We ran the RPA on two polymorphs on tetragonal barium acetylide and found that its correction by the RPA to the energy above the start is 0.0 meV per atom, its energy above the start by the RPA is 0.0 meV per atom and its lowering by the RPA of the energy above the start is 0.0 meV per atom.
We ran the RPA on two polymorphs on barite-type cesium perchlorate and found that its correction by the RPA to the energy above the start is 0.0 meV per atom and its energy above the start by the RPA is 0.0 meV per atom.
When GaBiO₃ [Pcca] is calculated with the RPA on two polymorphs, the correction by the RPA to the energy above the start is 0.0 meV per atom, the energy above the start by the RPA is 0.0 meV per atom and the lowering by the RPA of the energy above the start is 0.0 meV per atom.
When calcium acetylide-III is calculated with the RPA on two polymorphs, the correction by the RPA to the energy above the start is 0.0 meV per atom and the energy above the start by the RPA is 0.0 meV per atom.
We ran the RPA on two polymorphs on clinopyroxene zinc metasilicate [C2/c] and found that its correction by the RPA to the energy above the start is 0.0 meV per atom and its energy above the start by the RPA is 0.0 meV per atom.
When calcium fluoride (CaF₂) [Fm3̄m] is calculated with the RPA on two polymorphs, the correction by the RPA to the energy above the start is 0.0 meV per atom and the energy above the start by the RPA is 0.0 meV per atom.
When beta-berlinite (aluminium phosphate) is calculated with the RPA on two polymorphs, the correction by the RPA to the energy above the start is 0.0 meV per atom, the energy above the start by the RPA is 0.0 meV per atom and the lowering by the RPA of the energy above the start is 0.0 meV per atom.
When SnCa₂S₄ [Cmmm] is calculated with the RPA on two polymorphs, the correction by the RPA to the energy above the start is 0.0 meV per atom and the energy above the start by the RPA is 0.0 meV per atom.
We ran the RPA on two polymorphs on magnesium telluride (MgTe) [F4̄3m] and found that its correction by the RPA to the energy above the start is 0.0 meV per atom, its energy above the start by the RPA is 0.0 meV per atom and its lowering by the RPA of the energy above the start is 0.0 meV per atom.
We ran the RPA on two polymorphs on aluminum oxide (Al₂O₃) [Pna2₁] and found that its correction by the RPA to the energy above the start is 0.0 meV per atom and its energy above the start by the RPA is 0.0 meV per atom.
We ran the RPA on two polymorphs on brookite titania and found that its correction by the RPA to the energy above the start is 0.0 meV per atom and its energy above the start by the RPA is 0.0 meV per atom.
When strontianite (strontium carbonate) [Pnma] is calculated with the RPA on two polymorphs, the correction by the RPA to the energy above the start is 0.0 meV per atom and the energy above the start by the RPA is 0.0 meV per atom.
When anhydrite (calcium sulphate) [Cmcm] is calculated with the RPA on two polymorphs, the correction by the RPA to the energy above the start is 0.0 meV per atom and the energy above the start by the RPA is 0.0 meV per atom.
When germanium (Ge) is calculated with the RPA on two polymorphs, the correction by the RPA to the energy above the start is 0.0 meV per atom and the energy above the start by the RPA is 0.0 meV per atom.
When rutile magnesium fluoride [P4₂/mnm] is calculated with the RPA on two polymorphs, the correction by the RPA to the energy above the start is 0.0 meV per atom, the energy above the start by the RPA is 0.0 meV per atom and the lowering by the RPA of the energy above the start is 0.0 meV per atom.
When orthorhombic GeS2 [Fdd2] is calculated with the RPA on two polymorphs, the correction by the RPA to the energy above the start is 0.0 meV per atom and the energy above the start by the RPA is 0.0 meV per atom.
We ran the RPA on two polymorphs on wurtzite ZnO [P63mc] and found that its correction by the RPA to the energy above the start is 0.0 meV per atom and its energy above the start by the RPA is 0.0 meV per atom.